DFT results

hydroxylated monoclinic HfO2(-111), with 2.3 terminal OH and 2.3 bridging OH per nm², after replacing 1.5 OH per nm² by F, 1.31 nm² cell by RPBE//r2SCAN+rVV10 => E_vac(modified) − E_vac(unmodified), each relative to the potential deep in the slab 0.15 eV
MoOBr4/β-Mo2N(001) (mixed Mo/N termination) by optB88-vdW//rev-vdW-DF2 (remark: the same calculation in rev-vdW-DF2 missed its lab check) => adsorbate binding energy (negative = attractive) -6.47 eV, formation energy taking Mo(s), HBr(g), H2O(g) and H2(g) as the reference states -7.89 eV
CH3–Si(111) with one CH3 on every atop site, band of the antisymmetric C-H stretch of CH3 bonded to Si (18 modes per cell), supercell cross-section 1.2 nm² by r2SCAN+rVV10 => harmonic band position averaged over modes with intensities as weights 3108 1/cm, fundamental frequency in the Morse oscillator model 2981 1/cm, harmonic frequency ω of the deuterated analog (D for H) 2300 1/cm
gaseous SnCl(NMe2), name: chloro(dimethylamido)tin by PBE0-D3(BJ)//ωB97X-D3(BJ) (remark: not checked against measurements) => vertical ionization potential 8.32 eV, vertical electron affinity EA_v 0.56 eV, EA (adiabatic) 0.87 eV, anion vertical electron detachment energy (VEDE) 1.49 eV
bulk solid CaF2 (space group Fm-3m), etch reaction CaF2(s) + 2 Hacac(g) → Ca(acac)2(g) + 2 HF(g) by ωB97M-V//r2SCAN+rVV10 (remark: only r2SCAN+rVV10 has a lab check's verdict) => ΔE_rxn per atom removed (overall reaction) 3.27 eV
amorphous mixed oxide of indium, gallium and zinc in the atomic proportions 2:1:2, O atom (bonded to 2 In and 2 Zn at 1.91 to 2.22 Å), pristine, quenched model 3 by r2SCAN with semicore states (remark: such values missed their lab check; a learned potential made the glass) => ¹⁷O quadrupole coupling constant (C_Q) 2.36 MHz
anatase TiO2, N on the O site by HSE (remark: the host's gap is unsure; not checked against measurements) => E(+4/−1) - E_VBM 2.10 eV, E_CBM - E(+4/−1) 1.58 eV
Sn_2 cluster on α-cristobalite SiO2(101) with 4.9 single silanols per nm², without surface reaction by rev-vdW-DF2 (remark: the same calculation in r2SCAN+rVV10 missed its lab check) => energy of the heaped or upright form less the flat-lying form 0.09 eV
In2O3 (amorphous), O atom (bonded to 4 In; 3.79 Å from the defect) at an O vacancy holding one H (charge +1; as H on metal; the missing O was bonded to 4 In; nearest metals In at 1.8 Å, In at 2.6 Å, In at 2.6 Å, In at 3.6 Å and In at 3.6 Å) by HSE06 on r2SCAN geometries (remark: such values missed their lab check; a learned potential made the glass; includes a lasting rearrangement of the glass) => ¹⁷O quadrupole coupling constant (C_Q) 1.94 MHz
Si–H bond scission by HF(aq) in the SiH(GeH3)2–H cluster model of SiGe, 3 added explicit waters, c(etchant) = 1 mol/L, along the associative path by ωB97M-V/SMD//B3LYP-D4 (remark: this method missed its lab check) => contribution of the gas-phase electronic energy to Δ‡G at T = 25 °C 80.9 kJ mol⁻¹, solvation part of ΔG_act (continuum model, T = 25 °C) -32.5 kJ mol⁻¹, ΔZPE term of the free-energy barrier ΔG‡ at 25 °C -7.9 kJ mol⁻¹, ΔH‡_thermal (25 °C, excl. ZPE) 3.1 kJ mol⁻¹, entropic barrier −TΔS‡ at 25 °C 43.1 kJ mol⁻¹
amorphous mixed oxide of indium, gallium and zinc in the atomic proportions 1:1:2, O atom (bonded to 1 In and 2 Ga at 1.80 to 2.16 Å), pristine, quenched model 3 by r²SCAN (remark: such values missed their lab check; a learned potential made the glass) => ¹⁷O quadrupole coupling constant (C_Q) 4.60 MHz, electric-field-gradient (EFG) asymmetry η 0.29
Mg2Ir5GaB2 (space group P4/mbm), relaxed using the r2SCAN functional by HSE06 + Boltzmann transport with a constant relaxation time (remark: the same calculation in r2SCAN missed its lab check on Hall coefficients for a constant mean free path) => normal Hall coefficient at 295 K (low field along a, negative for n-type conduction) 2.99 ×10⁻¹⁰ m³/C, low-field ordinary Hall coefficient RH at 295 K for B ∥ c 4.67 ×10⁻¹⁰ m³/C, orientationally averaged weak-field ordinary Hall coefficient at 295 K 3.55 ×10⁻¹⁰ m³/C
amorphous Si3N4 with 4.3 F and 4.3 NH per nm², etch step (*N)2SiF2 + HF(g) + HF(g) → (*N)SiF3 + *NH + HF(g) (HF breaking the Si-N back bond, with a second HF as the proton's relay; once the site has reacted with 1 HF), at the Si that starts bonded to F at 1.58, F at 1.58, N at 1.72 and N at 1.74 Å, whose 1.72 Å bond breaks, 1.16 nm² cell by HSE06-D3(BJ)//r2SCAN+rVV10 (remark: one patch of a glass that a learned potential made; one site of one small amorphous model; the surface is metastable, as it has a lower form) => calculated thin-slab energy gap before the reaction step, taking surface states into account 5.04 eV, position of the slab's highest filled level prior to reaction, with the vacuum level set to zero -6.97 eV, E_LUMO − E_vac of the slab before reaction -1.93 eV
gaseous Ir(N2)⁻, singlet, anion of: (dinitrogen)iridium by ωB97X-D3(BJ) (remark: a ground state's spin is unsure) => centre-to-ligand Ir–N distance 1.760 Å
O vacancy decorated with two H atoms in amorphous InGaZnO4 quenched at 270 K/ps by DD-PBE0 (remark: a learned potential made the glass; not checked against measurements) => standard deviation of the (+2/0) charge transition level over sites 0.13 eV, σ of ε(+2/0) over sites, after any downhill hop at each charge 0.12 eV
Mo(CO)(NO)* fragmentation step giving Mo(CO)* + NO* on an Mo(321) slab by r2SCAN+rVV10//rev-vdW-DF2 (remark: the same calculation in rev-vdW-DF2 missed its lab check) => intrinsic activation energy of the surface step, from the adsorbed reactant 0.63 eV
AlBrCl3* → AlBrCl2* + Cl* on Al/Sc-terminated Al3Sc(111) by r2SCAN+rVV10//rev-vdW-DF2 (remark: this method puts whole depositions too far uphill) => ΔEr (each adsorbed species calculated separately) -0.73 eV
the reaction Rh(EtCp)(chd)* → Rh(cyclo[C(CHCH3)CHCHCHCH])(chd)* + H* on Rh(111) precovered with 10.2 H per nm², 1.57 nm² cell, chd: 1,3-cyclohexadiene by harmonic transition-state theory on rev-vdW-DF2 (remark: this method missed its lab check on clean surfaces' barriers; any barrier to entering the layer is left out; may be too fast, as any rise to the separated fragments isn't counted) => log10 of the reactive sticking probability at 300 °C, assuming no blocking by the layer 0.0
Si3Ge (P-4m2) with Sb on 0.694% of the Si sites (2.5×10²⁰ cm⁻³), ordered alloy, periodic array of neutral dopants, site beside 2 Si and 2 Ge, at the undoped r2SCAN lattice, site symmetry mm2, no spin-orbit coupling by TASK on r2SCAN geometries (remark: not checked against measurements; another form is close in energy, and other methods may prefer it) => doped-to-undoped band velocity ratio at the Fermi surface, corrected for supercell band folding 1.01, unfolded spectral weight at the Fermi level 99 %, relative Sb weight in the band's Fermi-surface states 1.5 %, site-projected band weight at the Fermi surface (replaced atom, before doping) 0.5 %
O-vacancy defect near the interface between Si4O5N2 and Si(001), 2.8 Å inside amorphous Si4O5N2 from interface 1, site with 2 bonds to Si, EF set at EV of Si, exchange with O2 molecules by HISS (remark: one site in one model; includes a wider rearrangement of the stack; not converged with the cell's size; not checked against measurements) => formation energy for a defect charge of 0 6.19 eV
the aqueous reaction H2O2 + Si(OH)3(SiH3) → H2O + Si(OH)3(OSiH3), undissociated molecules at 1 mol/L in pure water, no explicit solvent by r2SCAN-D4/SMD//B3LYP-D4 (remark: checked against only a few measurements) => free-energy change ΔG from reactants to products at 25 °C -536.5 kJ mol⁻¹
Ni3Sn (space group Pmmn), cell chosen so that a < b by r2SCAN + SOC + Boltzmann transport (remark: the same calculation in r2SCAN missed its lab check) => EMFP at 295 K, ∥ a (ρλ product / phonon-limited resistivity) 12.5 nm, b-axis electron mean free path at 295 K, ρλ/ρph 13.5 nm, λc at 295 K, electron mean free path from (ρλ)_c/ρph,c 12.5 nm, electron mean free path along [100], weighted by contribution to the current, at 295 K 13.4 nm, electron mean free path along [010], weighted by contribution to the current, at 295 K 14.1 nm, current-weighted average electronic mean free path in the c direction at 295 K 13.4 nm
MoSi2(210) surface, C11b structure, unreconstructed, vicinal to (110) by r2SCAN+rVV10 on rescaled PBEsol geometries (remark: not checked against measurements) => specific surface energy 2.83 J/m2
a-Al2O3 with a surface OH coverage of 7.2 per nm², reaction O-H* + MoCl5 → O-MoCl4* + HCl at a full inhibitor layer of phenol (bound by phenol + OH* → C6H5O* + H2O; 3.6 per nm²), less one molecule per cell,, simulation cell cross-section 1.11 nm² by HSE06-D3(BJ)//r2SCAN+rVV10 (remark: not checked against measurements; one patch of a glass that a learned potential made; the slab has a lower form) => transition-state energy relative to the separated reactants -0.37 eV, activation energy from the adsorbed state 1.13 eV, transition-state destabilization by the inhibitor (positive if raised), inhibited minus uninhibited surface at their respective best sites 1.08 eV, reaction energy to the adsorbed products, relative to the separated reactants -1.03 eV, energy of the separated products relative to the separated reactants -0.94 eV
TaN (space group P-6m2), unsupported Ø 0.43 nm nanowire with [2-1-10] axial orientation, made, 4 atoms per unit cell, composition Ta2N2 by r²SCAN (remark: this method missed its lab check on elements' work functions; magnetic here, unlike the bulk, perhaps spuriously) => Φ 4.28 eV
clean (0001) surface of ruthenium, reaction [C4H9S]* + Ru(dmpd)2 → dmpd* + [C4H9S]Ru(dmpd) (Ru(dmpd)2 = bis(2,4-dimethylpentadienyl)ruthenium) at a full inhibitor layer of butanethiol (bound by BuSH → C4H9S* + ½ H2; 5.7 per nm²), simulation cell cross-section 1.57 nm² by optB88-vdW//r2SCAN+rVV10 (remark: not checked against measurements; a surface atom is drawn up, over an unknown barrier; an inhibitor lifts off the surface, over an unknown barrier; from a constrained structure, not a true saddle) => transition-state energy relative to the separated reactants 6.54 eV, activation energy from the adsorbed state 7.26 eV
bare TiN(100) surface, reaction [CHO2]* + Ru(EtCp)2 → EtCp* + [CHO2]Ru(EtCp)* (Ru(EtCp)2 = bis(ethylcyclopentadienyl)ruthenium) at a full inhibitor layer of HCOOH (bound by HCOOH → CHO2* + ½ H2; 5.6 per nm²), simulation cell cross-section 1.78 nm² by r2SCAN+rVV10 (remark: not checked against measurements; from a constrained structure, not a true saddle) => transition-state energy relative to the separated reactants 3.10 eV, activation energy from the adsorbed state 3.95 eV
two-atom system of uncharged Ne and Tl in free space, lowest electronic state found, relative to the separated-atom limit by scalar-relativistic ωB97M-V (remark: not checked against measurements; lacks spin-orbit coupling, which matters here) => interaction energy at a separation of 0.9 Å 162.8 eV, interaction energy at a separation of 1 Å 105.9 eV, interaction energy at a separation of 1.1 Å 69.32 eV, interaction energy at a separation of 1.2 Å 44.74 eV, interaction energy at a separation of 1.3 Å 29.01 eV, interaction energy at a separation of 1.4 Å 18.96 eV
cubic BAs (space group F-43m), vacancy of B, net spin 3 μB at charge 0 and 2 μB at charge -1 by HSE (remark: the spin is unsure; such energies were too low in their lab check) => Eem^vert (e⁻ capture, initial q = 0) 0.95 eV, vertical optical ionization energy, electron to the conduction band, initial charge state -1 1.26 eV, vertical emission energy for radiative hole capture at charge state -1 0.57 eV, optical ionization energy (vertical) for hole detrapping from charge 0 0.88 eV
gaseous Mo(C2H4)(CO)3, name: tricarbonyl(ethylene)molybdenum by ωB97M-V//ωB97X-D3(BJ) => ground-state multiplicity 1
WSi2 (space group I4/mmm), C11b structure, uniaxial compression along [100], all other stress components relaxed by r²SCAN (remark: past the first instability in r2SCAN) => ρv² of the softest acoustic phonon as q → 0 (compressive strain ε = 12%) 106.3 GPa, ρv² of the softest acoustic phonon as q → 0 (compressive strain ε = 14%) 26.7 GPa
reaction 1/2 CoSi(s) + SiH2I2(g) → 1/2 CoSi2(s) + 1/2 SiI4(g) + H2(g) by RPBE//rev-vdW-DF2 (remark: not checked against measurements) => electronic energy change of the reaction, ΔE -0.01 eV, reaction Gibbs energy at 200 °C with all gaseous species at partial pressures of 1 bar -0.19 eV, reaction Gibbs energy at 300 °C with all gaseous species at partial pressures of 1 bar -0.22 eV, reaction Gibbs energy at 400 °C with all gaseous species at partial pressures of 1 bar -0.25 eV